With r2SCAN+rVV10, we obtain for the 121Sb Mössbauer parameters of AuSbTe (space group P3m1) a Sb Mössbauer isomer shift with respect to InSb of -3.25 mm/s, a Sb quadrupole coupling constant of -0.85 mm/s, a main component Vzz of the EFG tensor at Sb of 1.94 ×10²¹ V/m² and an electric field gradient asymmetry η at the antimony nucleus of 0.00.